At the r²SCAN level, Sr$_{2}$AgGe$_{2}$ in #12 shows an absorption of a small sphere in water (400 to 700 nm) of 14 μm²/μm³ and an absorption of a small sphere in water (700 to 1350 nm) of 6.0 μm²/μm³.

According to r²SCAN, ThV$_{2}$Al$_{20}$ in #227 has an absorption of a small sphere in water (400 to 700 nm) of 11 μm²/μm³ and an absorption of a small sphere in water (700 to 1350 nm) of 2.2 μm²/μm³.

According to r²SCAN, TaFeCoPt in Pmmm has an absorption of a small sphere in water (400 to 700 nm) of 7.4 μm²/μm³ and an absorption of a small sphere in water (700 to 1350 nm) of 2.3 μm²/μm³.

At the r2SCAN+rVV10 level, Sr$_{2}$GaBi$_{5}$ in #107 shows an absorption of a small sphere in water (400 to 700 nm) of 15 μm²/μm³ and an absorption of a small sphere in water (700 to 1350 nm) of 3.4 μm²/μm³.

According to r²SCAN, PdPt$_{9}$Al$_{2}$ in #123 has an absorption of a small sphere in water (400 to 700 nm) of 14 μm²/μm³ and an absorption of a small sphere in water (700 to 1350 nm) of 3.6 μm²/μm³.

At the r²SCAN level, Ni$_{4}$GeSb in #63 shows an absorption of a small sphere in water (400 to 700 nm) of 20 μm²/μm³ and an absorption of a small sphere in water (700 to 1350 nm) of 4.3 μm²/μm³.

At the r²SCAN level, Y2Zn12Al5 in R-3m shows an absorption of a small sphere in water (400 to 700 nm) of 7.6 μm²/μm³ and an absorption of a small sphere in water (700 to 1350 nm) of 2.8 μm²/μm³.

According to r²SCAN, Ca3LaIr2 in C2/m has an absorption of a small sphere in water (400 to 700 nm) of 19 μm²/μm³ and an absorption of a small sphere in water (700 to 1350 nm) of 6.6 μm²/μm³.

According to r²SCAN, MoAlGe in #153 has an absorption of a small sphere in water (400 to 700 nm) of 7.8 μm²/μm³ and an absorption of a small sphere in water (700 to 1350 nm) of 3.8 μm²/μm³.

At the r²SCAN level, Zr$_{8}$CN$_{2}$ in #12 shows an absorption of a small sphere in water (400 to 700 nm) of 16 μm²/μm³ and an absorption of a small sphere in water (700 to 1350 nm) of 5.9 μm²/μm³.

According to r²SCAN, HfZr$_{7}$ in #71 has an absorption of a small sphere in water (400 to 700 nm) of 13 μm²/μm³ and an absorption of a small sphere in water (700 to 1350 nm) of 4.2 μm²/μm³.

At the r²SCAN level, Sc$_{2}$RhSn in #123 shows an absorption of a small sphere in water (400 to 700 nm) of 14 μm²/μm³ and an absorption of a small sphere in water (700 to 1350 nm) of 4.1 μm²/μm³.

According to r²SCAN, PdAu$_{6}$ in #166 has an absorption of a small sphere in water (400 to 700 nm) of 27 μm²/μm³ and an absorption of a small sphere in water (700 to 1350 nm) of 3.3 μm²/μm³.

According to r²SCAN, Mg$_{6}$Ir$_{2}$Cu in #164 has an absorption of a small sphere in water (400 to 700 nm) of 19 μm²/μm³ and an absorption of a small sphere in water (700 to 1350 nm) of 5.7 μm²/μm³.

According to r²SCAN, Pr2Pd3Ge5 in Ibam has an absorption of a small sphere in water (400 to 700 nm) of 16 μm²/μm³ and an absorption of a small sphere in water (700 to 1350 nm) of 5.5 μm²/μm³.

At the r2SCAN+rVV10 level, TaSe in #166 shows an absorption of a small sphere in water (400 to 700 nm) of 8.9 μm²/μm³ and an absorption of a small sphere in water (700 to 1350 nm) of 2.3 μm²/μm³.

At the r²SCAN level, NbV2W3 in C2/m shows an absorption of a small sphere in water (400 to 700 nm) of 11 μm²/μm³ and an absorption of a small sphere in water (700 to 1350 nm) of 4.4 μm²/μm³.

At the r²SCAN level, CoGaAl$_{2}$ in #63 shows an absorption of a small sphere in water (400 to 700 nm) of 7.5 μm²/μm³ and an absorption of a small sphere in water (700 to 1350 nm) of 3.6 μm²/μm³.

According to r²SCAN, TiNb$_{3}$Al$_{4}$ in #31 has an absorption of a small sphere in water (400 to 700 nm) of 11 μm²/μm³ and an absorption of a small sphere in water (700 to 1350 nm) of 4.1 μm²/μm³.

According to r²SCAN, SrIn$_{2}$Ga$_{2}$ in #139 has an absorption of a small sphere in water (400 to 700 nm) of 10 μm²/μm³ and an absorption of a small sphere in water (700 to 1350 nm) of 4.6 μm²/μm³.

According to r²SCAN, Ca$_{6}$Ga$_{5}$Al in #65 has an absorption of a small sphere in water (400 to 700 nm) of 23 μm²/μm³ and an absorption of a small sphere in water (700 to 1350 nm) of 6.0 μm²/μm³.

At the r²SCAN level, Pt$_{2}$HfGa in #225 shows an absorption of a small sphere in water (400 to 700 nm) of 25 μm²/μm³ and an absorption of a small sphere in water (700 to 1350 nm) of 4.1 μm²/μm³.

At the r²SCAN level, Zr8Ag in I4/mmm shows an absorption of a small sphere in water (400 to 700 nm) of 17 μm²/μm³ and an absorption of a small sphere in water (700 to 1350 nm) of 4.4 μm²/μm³.

At the r²SCAN level, IrPdSn$_{2}$ in #26 shows an absorption of a small sphere in water (400 to 700 nm) of 15 μm²/μm³ and an absorption of a small sphere in water (700 to 1350 nm) of 4.8 μm²/μm³.